Calculated properties

At the transition-state theory on HSE06-D3(BJ)//r2SCAN+rVV10 level, MoCl5 adsorbed on a full inhibitor layer of aniline (bound by aniline + OH* → C6H6N* + H2O; 4.6 per nm²) on OH-covered m-HfO2(-111) (terminal hydroxyls: 2.3 nm⁻², bridging hydroxyls: 2.3 nm⁻²) (1.31 nm² periodic slab model) (remark: not checked against measurements; with estimated vibrations) shows an activation energy for molecular desorption from the Arrhenius equation at 400 °C of 0.52 eV, a 250 °C rate constant for desorption as the intact molecule, as log10(k/s⁻¹) of 11.5 and a 400 °C rate constant for desorption as the intact molecule, as log10(k/s⁻¹) of 12.7.